optB88-vdW//rev-vdW-DF2 gives the reaction CHCCHCHCCHC* → CCHCHCCHC* + CH* on Ru(10-11) (remark: not checked against measurements) a reaction energy at infinite separation of the adsorbed species of -1.24 eV. r2SCAN+rVV10//rev-vdW-DF2 predicts that the reaction CHCH(C)O* → CHCHO* + C* on Ir(211) (remark: not checked against measurements) has a reaction energy at infinite separation of the adsorbed species of -0.69 eV. optB88-vdW//rev-vdW-DF2 predicts that *CHCHC(O)CCHC → *CCHC(O)CCHC + *H over Mo(110) (remark: not checked against measurements) has a reaction energy at infinite separation of the adsorbed species of -0.19 eV. ωB97M-V//r2SCAN+rVV10 gives the reaction Hf(NMe2)4 → HfC8H24N4(H)* (in which the surface's O-H bond parts, with what it took from the surface in brackets; Hf(NMe2)4 = tetrakis(dimethylamido)hafnium) at a full inhibitor layer of trimethoxy(propyl)silane (bound by Si(nPr)(OMe)3 + H* → SiC5H13O2* + CH4O; 2.5 per nm²) on amorphous HfO2 with 6.7 OH per nm² (1.19 nm² cell) (remark: not checked against measurements; one patch of a glass that a learned potential made) an E(adsorbed products) − E(separated reactants) of -0.33 eV. RPBE//r2SCAN+rVV10 predicts that the reaction C2H5* → H* + C2H4(g) (β-hydride elimination; the group's β H atom goes to the Ge atom that bore the alkyl) at the two atoms of one dimer (Ge-C2H5 and Ge-H) on otherwise H-passivated Si(001)-2×1 surface with Ge as the topmost atomic layer (cell cross-section 2.36 nm² parallel to the surface) (remark: not checked against measurements) has an energy change of reaction, final state = separated products of 0.93 eV. r2SCAN+rVV10//rev-vdW-DF2 predicts that the reaction CH3NC* → CH2NC* + H* on Co(0001) (remark: not checked against measurements) has a reaction energy at infinite separation of the adsorbed species of 0.38 eV. ωB97M-V//r2SCAN+rVV10 predicts that the reaction Ti(NMe2)4 → TiC8H24N4(H)* (in which the surface's O-H bond parts, with what it took from the surface in brackets; Ti(NMe2)4 = tetrakis(dimethylamido)titanium) on amorphous Al2O3 surface bearing 7.2 OH groups per nm² (cell footprint 1.11 nm²) (remark: not checked against measurements; one patch of a glass that a learned potential made; the slab has a lower form) has an E(adsorbed products) − E(separated reactants) of -2.18 eV. optB88-vdW//rev-vdW-DF2 predicts that the reaction tmm* → CH2CCH2* + CH2* on Cu(111) (tmm: trimethylenemethane) (remark: not checked against measurements) has a reaction energy at infinite separation of the adsorbed species of 1.94 eV.